First-principles data

Crystal	Space group	Case	Method	Remark	Result
a-Si₃N₄ surface bearing 4.3 NH₂ groups and 4.3 NH groups per nm²	-	reaction [C2H3O2]* + Ru(chd)(CO)3 → [C2H3O2]Ru(chd)(CO)2* + CO (Ru(chd)(CO)3 = tricarbonyl(1,3-cyclohexadiene)ruthenium) at a full inhibitor layer of acetic acid (bound by AcOH + NH2* → C2H3O2* + NH3; 4.3 per nm²), less one molecule per cell,, 1.16 nm² cell	rev-vdW-DF2//r2SCAN+rVV10	not checked against measurements; its edge-sharing tetrahedra may be unusually reactive; one patch of a glass that a learned potential made; the separated products may be too high; the slab has a lower form	overall reaction energy, separated reactants to separated products 0.98 eV
a Si vacancy near the interface of pseudomorphic Si0.5Ge0.5 on Si(001)	-	0.7 Å into the Si from interface 1, at a site bonded to 1 Ge + 3 Si	TASK	one site in one model; one charge is only metastable; the defect moves or rebonds away from this site; a nearby site is lower; a lower state of another sort isn't counted; the same calculation in HSE06 missed its lab check	(0/-1) charge transition level above the VBM of Si₀.₅Ge₀.₅ -0.36 eV
In-Ga-Zn oxide (amorphous, 2:1:1 metal atomic ratio)	-	O atom (bonded to 3 In; 3.98 Å from the defect) at an O vacancy holding one H (charge +1; as H on metal; the missing O was bonded to 1 In, 1 Ga and 1 Zn; nearest metals Ga at 1.7 Å, Zn at 2.1 Å, In at 2.1 Å, In at 3.6 Å and In at 3.8 Å)	HSE06 on r2SCAN geometries	such values missed their lab check; a learned potential made the glass	electric quadrupole coupling constant C_Q of the O-17 nucleus 5.93 MHz
TiN (100), bare	-	reaction Mo(NtBu)2(NMe2)2 → Mo(NtBu)2(NMe2)* + NMe2* (Mo(NtBu)2(NMe2)2 = bis(tert-butylimido)bis(dimethylamido)molybdenum) at a full inhibitor layer of butanal (bound by butanal → C4H7O* + ½ H2; 5.6 per nm²), less one molecule per cell,, 1.78 nm² cell, gas at 10 Pa	transition-state theory on rev-vdW-DF2//r2SCAN+rVV10	not checked against measurements; an unconfirmed saddle; with estimated vibrations	common logarithm of the forward reaction rate coefficient (per second, from the adsorbed state) at 250 °C -14.8
the gas-phase dissociative electron attachment e⁻ + CoOBr2 → CoOBr⁻ + Br	-	-	PBE0-D3(BJ)//ωB97X-D3(BJ)	not checked against measurements	0 K thermochemical limit for the reaction -1.40 eV
3C-SiC	-	Cd_Si, charge +1, 3 unpaired electrons, no free-carrier scattering	HSE06 (partly with r2SCAN force constants) + T-matrix and Boltzmann transport	the same calculation in r2SCAN missed its lab check on dopants that give free carriers; the defect's scattering is probably a little low; leaves out scattering by the defect's spin or reorientation; may not be converged in the phonon mesh; from a small supercell, whose images affect the defect strongly	defect concentration giving Δκ_L/κ_L,0 = −10% at 300 K 2e+18 per cm³; defect concentration giving Δκ_L/κ_L,0 = −50% at 300 K 4.6e+19 per cm³
one Ta atom on unsupported monolayer h-BN with a four-atom pore (one N and its three neighbours missing)	-	-	rev-vdW-DF2 on r2SCAN+rVV10 geometries	the same calculation in r2SCAN+rVV10 missed its lab check	binding energy at the most stable site, relative to the free atom (positive = bound) 12.97 eV; energy relative to an adatom on the pristine sheet at its deepest site -12.30 eV
gaseous Ru(PF3)5	-	-	PBE0-D3(BJ)	-	shortest Ru-P distance, centre to ligand 2.220 Å; longest Ru–P coordination distance at the Ru center 2.234 Å; q(Ru) of the central atom, IAO -0.30 e; QTAIM charge on the central Ru -0.12 e
the reaction SiBrCl2* → SiBrCl* + Cl* on Si/Ti-terminated C54-TiSi2(131) (axes a < b < c)	-	-	r2SCAN+rVV10//rev-vdW-DF2	not checked against measurements	ΔE_rxn (species adsorbed separately) -1.36 eV
single-atom Br adsorbate on the Si termination of tetragonal WSi₂(112)	-	-	rev-vdW-DF2	this method missed its lab check on binding energies	harmonic Gibbs free energy of adsorption at 10 Pa and 200 °C -2.31 eV; harmonic Gibbs free energy of adsorption at 10 Pa and 300 °C -2.11 eV; harmonic Gibbs free energy of adsorption at 10 Pa and 400 °C -1.91 eV
hydroxylated w-ZnO(0001) with a bridging OH coverage of 5.6 nm⁻²	-	surface Zn atom (bonded to 3 O, and to C of the adsorbate; 1.0 Å below the adsorbate-free surface's top heavy atom) beside reacted InMe3 (split into C2H6In (on O) and CH3 (on Zn)), coverage 0.92 per nm²	r2SCAN on r2SCAN+rVV10 geometries	the slab has an unscreened polarization field; other products may be lower	ground-state Bader charge of Zn 1.10 e; Bader charge on Zn in the core-hole state, including the charge of the hole 1.67 e
an adatom of O on free-standing monolayer ZrNCl (β)	-	-	r2SCAN+rVV10+SOC	the same atoms are lower as another defect; such values missed their lab check	(0/2-) transition level above the valence band 2.23 eV; (0/2-) transition level below the conduction band -0.04 eV; vacuum-aligned ε(0/-2) -4.71 eV
the gas-phase dissociation CrO2Cl2 → CrO2Cl + Cl	-	-	r2SCAN-D4//ωB97X-D3(BJ)	not checked against measurements; the double hybrid and the other functionals disagree	bond dissociation energy at 0 K 3.41 eV
amorphous In-Ga oxide (In:Ga = 1:5)	-	12 In atoms, defect-free, quenched sample 2	r2SCAN meta-GGA	such values missed their lab check, which had only other elements; a learned potential made the glass	mean absolute ¹¹⁵In NQCC (C_Q) over all In nuclei 233 MHz; mean abs(C_Q) of ¹¹⁵In (3 sites, In–O CN = 5) 223 MHz; mean abs(C_Q) of ¹¹⁵In (9 sites, In–O CN = 6) 236 MHz
breakdown of Mo(CH₃)Cl already adsorbed on molybdenum (321) into MoCl* and CH₃*	-	-	rev-vdW-DF2	this method puts whole depositions too far uphill	ΔE_rxn (species adsorbed separately) -0.39 eV
a-SiO₂ with an OH site density of 4.1 sites/nm²	-	reaction O-[C3H9Si]* + Ir(acac)3 → O-Ir(acac)2* + [C3H9Si]acac (Ir(acac)3 = tris(acetylacetonato)iridium) at a full inhibitor layer of (dimethylamino)trimethylsilane (bound by SiMe3(NMe2) + H* → SiC3H9* + C2H7N; 2.8 per nm²), 1.45 nm² cell, gas at 10 Pa	transition-state theory on rev-vdW-DF2//r2SCAN+rVV10	not checked against measurements; crowded by its periodic images; from a constrained structure, not a true saddle; one patch of a glass that a learned potential made; the slab has a lower form; with estimated vibrations	common logarithm of the forward reaction rate coefficient (per second, from the adsorbed state) at 250 °C -39.9
an O vacancy near the interface of amorphous Al2O3 on amorphous InGaZnO4	-	1.6 Å into the amorphous InGaZnO4 from interface 2, total charge +2, reaction: H in the O vacancy + H on a nearby anion → the vacancy + H2	HISS	one path at one site in one model; the reactants have a lower arrangement; the products have a lower arrangement; not checked against measurements	reaction energy, ΔE 1.13 eV
amorphous In-Ga-Zn oxide (In:Ga:Zn = 5:1:3)	-	Zn atom (bonded to 4 O; to 5 O without the defect; 2.54 Å from the defect) at an O vacancy holding one H (charge +1; as H on metal; the missing O was bonded to 2 In, 1 Ga and 1 Zn; nearest metals Ga at 2.0 Å, In at 2.3 Å, In at 2.5 Å, Zn at 2.5 Å and In at 3.4 Å)	r2SCAN meta-GGA	such values missed their lab check; a learned potential made the glass	⁶⁷Zn quadrupolar coupling constant C_Q 39.9 MHz; electric-field-gradient (EFG) asymmetry η 0.74
defect complex of an oxygen vacancy and an added hydrogen atom near the a-Al₂O₃/a-InGa₃Zn₂O₈ heterointerface	-	1.2 Å into the amorphous Al2O3 from interface 1	r2SCAN meta-GGA	one site in one model; shallow levels aren't counted; the passivant doesn't stay bonded at the defect; includes a wider rearrangement of the stack; its depth differs with its charge	stable charge state q for any E_F in the a-InGa₃Zn₂O₈ gap 3 e
fluorinated monoclinic ZrO2(-111), with 18.0 F per nm²	-	etch step *ZrF5 + HF(g) → *ZrF5-F + H (on 1 O) (HF splitting its H-F bond), 1.33 nm² cell	RPBE//r2SCAN+rVV10	not checked against measurements; a surface atom is also pulled from its site; the surface is metastable, as it has a lower form	energy change on forming the product from the separated reactants 0.38 eV
orthorhombic Al₆Re	Cmcm	Cᵢ	RPBE	not checked against measurements; a host atom left its site as it relaxed	defect formation energy relative to the lowest-energy C site at the Al-rich limit where a native defect becomes spontaneous 0.93 eV; defect formation energy relative to the lowest-energy C site at the Re-rich limit where a native defect becomes spontaneous 0.00 eV; E_f − E_f,min for C sites at mid-range chemical potentials 0.00 eV
a Ge dangling bond (backed by two Si and one Ge) near the interface of SiO2 on relaxed Si0.25Ge0.75(001)	-	1.4 Å into the Si0.25Ge0.75 from interface 1, total charge 0, reaction: Ge• + H2 → Ge-H + H	r2SCAN meta-GGA	one path at one site in one model; the released atom ends up bonded, not free; only H's modes are counted; the same calculation in HSE06 missed its lab check	ZPE correction to the forward barrier (H) -0.148 eV; change in forward barrier height due to zero-point energy, deuterated -0.105 eV; ΔZPE‡_rev (H) -0.187 eV; change in reverse barrier height due to zero-point energy, D case -0.132 eV; zero-point vibrational energy (ZPVE) correction to the energy of reaction, with H 0.039 eV; ZPE correction to ΔE_rxn with D in place of H 0.027 eV
gas-phase ligand exchange Pt(MeCp)(CH3)3 + AlI3 → Pt(MeCp)(CH3)2I + Al(CH3)I2	-	-	transition-state theory with Eckart tunneling on PBE0-D3(BJ)//ωB97X-D3(BJ)	not checked against measurements	log10 rate constant (cm3 molecule-1 s-1, 100 °C, high-P limit) -23.5; log10 rate constant (cm3 molecule-1 s-1, 200 °C, high-P limit) -22.1; log10 rate constant (cm3 molecule-1 s-1, 300 °C, high-P limit) -21.1; log10 rate constant (cm3 molecule-1 s-1, 400 °C, high-P limit) -20.4
a-HfO₂ with an OH site density of 6.7 sites/nm²	-	reaction MoCl5 → MoCl4* + Cl* at a full inhibitor layer of butylphosphonic acid (bound by BuPO3H2 + OH* → PC4H10O3* + H2O; 3.3 per nm²), 1.19 nm² cell, gas at 10 Pa	transition-state theory on HSE06-D3(BJ)//r2SCAN+rVV10	not checked against measurements; an unconfirmed saddle; one patch of a glass that a learned potential made; with estimated vibrations	common logarithm of the forward reaction rate coefficient (per second, from the adsorbed state) at 400 °C 3.4
the gas-phase dissociation Mg(NH2)(NEt2)⁺ → Mg(NEt2) + NH2⁺	-	-	ωB97M-V//ωB97X-D3(BJ)	not checked against measurements	dissociation energy D_0 7.77 eV
gas-phase ligand exchange Si(CH3)3(N(CH3)2) + AlH3 → SiH(CH3)3 + AlH2(N(CH3)2)	-	-	transition-state theory with Eckart tunneling on ωB97M-V//ωB97X-D3(BJ)	not checked against measurements; overstated, as the saddle lies below the reactants	log10 rate constant (cm3 molecule-1 s-1, 100 °C, high-P limit) -13.8; log10 rate constant (cm3 molecule-1 s-1, 200 °C, high-P limit) -14.0; log10 rate constant (cm3 molecule-1 s-1, 300 °C, high-P limit) -14.1; log10 rate constant (cm3 molecule-1 s-1, 400 °C, high-P limit) -14.2
Ca-doped rocksalt ZnO with 4.17% of the cation sites substituted	-	stress-free, one quasi-random Zn46Ca2O48 cell	r2SCAN+rVV10	-	ECN of Zn 6.0; mean Zn bond length 2.131 Å; ECN of Ca 6.0; mean Ca bond length 2.256 Å; ECN of O 5.9; mean O bond length 2.135 Å
vapor-phase IrO₂(OH)₂ splitting into neutral IrO₂(OH) and OH fragments	-	-	ωB97M-V//ωB97X-D3(BJ)	not checked against measurements	bond dissociation energy at 0 K 1.60 eV
dissociative electron capture by gaseous TeOF₂ to give TeF₂ + O⁻	-	-	CCSD(T)//ωB97X-D3(BJ)	not checked against measurements	0 K thermochemical limit for the reaction 3.05 eV
the gas-phase dissociative electron attachment e⁻ + GeCl2Br2 → GeCl2Br⁻ + Br	-	-	ωB97M-V//ωB97X-D3(BJ)	not checked against measurements	0 K thermochemical limit for the reaction -0.82 eV
the aqueous oxidation of the Ge-H bond of Ge(SiH3)3-H (a cluster model of SiGe) by HO2⁻	-	3 further explicit waters, etchant at 1 mol/L, one-step oxidation	r2SCAN-D4/SMD//B3LYP-D4	this method missed its lab check; the change with temperature is unreliable; ωB97M-V's barriers for Ge and SiGe are far above those from measured etch rates	log10(k_Eyring/s⁻¹) per bond at 80 °C with 1 mol/L etchant 1.9
organosilicate glass (SiCOH) with CH2 as a quarter of its bridges (modelled as Si32C16O48H32)	-	reaction Si-C + HCl → Si-Cl + H-C of one molecule with one Si-C bond, at one 1.84 Å bond picked as typical, with the attacked Si bonded to 3 O and 1 C, and the leaving C to 2 H and 2 Si at angles of 105°, 106° and 132° to the bond	r2SCAN+rVV10	the glass is a bond-switching model	calculated E_LUMO − E_HOMO at Γ for the starting cell without the molecule 5.50 eV; calculated HOMO–LUMO gap of the reactant-complex cell at Γ 5.50 eV; calculated HOMO–LUMO gap of the transition-state cell at Γ 4.46 eV; calculated Γ-point band gap of the product supercell 5.37 eV